1. SrAl9ZrO18B [P63/m]: r2SCAN E_hull (compound itself excluded from the hull) -5 meV per atom
2. ordered Mg0.5Hg0.25Cd0.25Te [I-42m]: HSE06 computed Eg 1.85 eV
3. LaMgGaO4 (lanthanum magnesium gallium oxide) [Pnma]: r2SCAN density 5.11 g/cm^3, E_hull (compound itself excluded from the hull) 55 meV per atom, cohesive energy 5.73 eV/atom
4. Au-Cd-Sn compound AuCdSn [F-43m]: r2SCAN intraband plasma energy at the r2SCAN level 6.78 eV, r2SCAN square-wire resistivity ρ (w = 8 nm, T = 300 K) 23.8 μΩ-cm, r2SCAN electron-phonon resistivity at 77 K in the Ziman approximation 1.92 μΩ-cm, Drude relaxation time at room temperature 11.75 fs, r2SCAN phonon-limited TCR at room temperature 0.343 % per K, resistivity anisotropy ρ_max/ρ_min (r2SCAN) 1.00
5. Y2Ti2O7 [P21/c]: r2SCAN total magnetic moment per atom 0.00 μ_B/atom
6. Sr2Ru3O8 (strontium ruthenium oxide) [C2/m]: r2SCAN computed Eg 0.50 eV
7. NaCuZrS3 (sodium copper zirconium sulfide) [Pnma]: r2SCAN density 3.79 g/cm^3, E_hull (compound itself excluded from the hull) -16 meV per atom, cohesive energy 4.67 eV/atom
8. Nd4Al2O9 (neodymium aluminum oxide) [P21/c]: r2SCAN incompressibility 128 GPa
9. Sc4AsS2 [Cmcm]: r2SCAN average volume per atom 19.2 Å³ per atom
10. Tb-Tl compound Tb5Tl3 [I4/mcm], (001) slab: r2SCAN surface energy σ 1.00 J m⁻²
11. ordered SnTe0.25S0.75 [Pm]: derived from AMSET without the carriers' screening of phonons (r²SCAN's bands fitted to HSE06's, with spin-orbit coupling), and from the phonons' Boltzmann equation (r²SCAN+rVV10) peak n-type ZT at 600 K with the lattice thermal conductivity scaled from 300 K 0.941
12. Ba2GeAs2 [P21/c]: r2SCAN incompressibility 36 GPa
13. YNiGe2 (yttrium nickel germanide) [Cmcm]: r2SCAN computed Eg 0.00 eV
14. Li3V4O12 [P1]: r2SCAN (remark: without LO-TO splitting) highest Γ-point phonon frequency 985 1/cm
15. Gd3Sb5O12 [I-43m]: r2SCAN elastic shear modulus 45 GPa, E 110 GPa
16. TlPaO3 [Pm-3m], (310) surface: r2SCAN surface energy σ 0.90 J m⁻²
17. Zn2TaN3 [Cmc21]: ensemble Monte Carlo (on r²SCAN's valleys corrected by HSE06) electron drift velocity vd at E = 300 kV/cm 1.18 10⁷ cm/s
18. Fe-Zn compound FeZn2 [Cmcm]: r2SCAN maximum atomic magnetic moment μ_max 2.73 μ_B, saturation magnetic polarisation Js 0.76 T, abs((N_↑ − N_↓)/(N_↑ + N_↓)) at EF 10 %, energy of the lowest non-ferromagnetic order relative to the ferromagnetic state 13 meV per magnetic atom
19. La6WO12 [R-3]: DD-r²SCANH with spin-orbit coupling Eg^dir − Eg (DD-r2SCANH) 0.03 eV
20. C2Cl4F2 [C2/m]: r²SCAN+D4 elastic shear modulus 4 GPa, E 10 GPa
21. chalcopyrite AgAlS2 [I-42d]: r²SCAN+rVV10 with independent particles and HSE06's gap Abbe's number 18.8, spread in the absorption edge across light polarizations 0.28 eV, independent-particle electronic dielectric constant 5.19, photovoltaic efficiency limit for an absorber thickness of 500 nm 2.0 %, α(589 nm) 0.00 per μm
22. Pd2Ge (palladium germanide) [Pnma], (001) slab: r2SCAN surface energy σ 1.32 J m⁻²
23. Sr3CoN3 (strontium cobalt nitride) [P63/m]: r2SCAN average volume per atom 18.9 Å³ per atom
24. ordered CaHg0.5Zn0.5S2 [I-42m]: r²SCAN+rVV10 density 3.76 g/cm^3, E_hull (compound itself excluded from the hull) 241 meV per atom, cohesive energy 3.70 eV/atom